{"compound": "tetragonal SiS2", "method": "r2SCAN", "largest Pockels coefficient [pm/V]": 2.80, "largest n3r [pm/V]": 29.9, "largest n3r over the permittivity along the field [pm/V]": 4.29}
{"compound": "Ba2Ag2SeSF2", "space_group": "#99", "method": "r2SCAN", "remark": "signs depend on the cell's orientation", "Pockels coefficient (r13) [pm/V]": -0.53, "Pockels coefficient (r33) [pm/V]": 0.30, "Pockels coefficient (r51) [pm/V]": -0.10}
{"compound": "LaCoIrO6", "space_group": "#149", "method": "r2SCAN+U", "mean phonon frequency (La) [cm-1]": 109, "mean phonon frequency (Co) [cm-1]": 326, "mean phonon frequency (Ir) [cm-1]": 200, "mean phonon frequency (O) [cm-1]": 449}
{"compound": "Pt2Te3", "space_group": "R-3m", "system": "at 600 K", "method": "r2SCAN+rVV10", "cubic forces at classical thermal displacements percent of harmonic": 25, "four phonon percent of heat carrying phonons scattering": 13, "tunnelling percent of conductivity": 3}
{"compound": "pekovite (SrSi2B2O8)", "method": "r2SCAN", "rms displacement at 298 K (Sr, a) [Å]": 0.086, "rms displacement at 298 K (Sr, b) [Å]": 0.076, "rms displacement at 298 K (Sr, c) [Å]": 0.078, "rms displacement at 298 K (Si, a) [Å]": 0.063, "rms displacement at 298 K (Si, b) [Å]": 0.059, "rms displacement at 298 K (Si, c) [Å]": 0.056}
{"compound": "Sc3PtAl3Ge2", "space_group": "P-62m", "method": "PBEsol with spin–orbit coupling", "plasma energy [eV]": 3.0, "root mean square Fermi speed [×10⁶ m/s]": 0.35, "coupling weighted logarithmic mean phonon energy [meV]": 19, "coupling weighted root mean square phonon energy [meV]": 24, "lambda times mean square phonon energy [meV²]": 270, "phonon energy below which half of lambda lies [meV]": 23}
{"compound": "Sr4GeN4", "space_group": "P21/c", "system": "at 600 K", "method": "r2SCAN", "frequency below which heat is carried in 100 nm grains (50%) [cm-1]": 44, "frequency below which heat is carried in 100 nm grains (90%) [cm-1]": 160}
{"compound": "hexagonal Na3Bi", "space_group": "#194", "system": "n-type carriers", "method": "r2SCAN with spin–orbit coupling", "remark": "The undoped crystal's own electrons and holes change the coefficient by 10 μV/K or more up to 10¹⁸ per cm³ at 300 K, up to 10¹⁹ at 600 K and up to 10¹⁹ at 900 K, and the second set's often at heavier doping and lower temperature too. Those values hang on the gap, and on giving electrons and holes the same relaxation time. r2SCAN can close a real gap. HSE06 gives these bands a gap of 0.02 eV", "Seebeck coefficient at 900 K (doping 1e+18 per cm³) [μV/K]": -60, "Seebeck coefficient at 900 K (doping 1e+19 per cm³) [μV/K]": -80}